Computed values

We ran DFT-r2SCAN on SrCd$_2$Ag$_3$ (P6/mmm) and found that its average DOS within approximately ±0.2 eV of the Fermi level is 0.296 states/eV per atom, its free-carrier plasma energy averaged over all directions is 6.137 eV, its free-carrier plasma energy in the ab plane is 5.162 eV, its bare c-axis plasma frequency ω$_p$,c is 7.726 eV, its direction-averaged resistivity scaling figure of merit (ρ$_{0λ}$) is 13.58 10⁻¹⁶ Ω m² and its basal-plane resistivity scaling figure of merit (ρ$_{0λ}$) is 17.80 10⁻¹⁶ Ω m².
We ran DFT-PBEsol on Ba$_2$ZrNbO$_6$ (Fm$\bar{3}$m) (external pressure of 6 GPa) and found that its average DOS within approximately ±0.2 eV of the Fermi level is 0.196 states/eV per atom.
When CaMgPd2Zn (I-4m2) is calculated with AM05, the average DOS within approximately ±0.2 eV of the Fermi level is 0.350 states/eV per atom.
We ran DFT (LDA) on SiNbC$_2$ (I4$_1$/amd) and found that its average DOS within approximately ±0.2 eV of the Fermi level is 0.414 states/eV per atom.